MgPdF4, (010) film, about 13 Å thick ({110} on the underlying tetragonal axes), with Cl for the outermost F
functional: HSE06 hybrid DFT
work function: 7.30 eV

HfMo2Ga2, (100) film, about 10 Å thick (on the ordered crystal's own axes)
functional: GGA-PBEsol
work function: 4.42 eV

Nb3W4Mo (110) surface (P4mm), 11.2 Å slab
functional: r2SCAN+D3(BJ)-ATM+SOC
work function: 4.64 eV

ScPtAl (001) surface (Pnma), 3.8 Å slab
functional: HSE12s+SOC
work function: 3.15 eV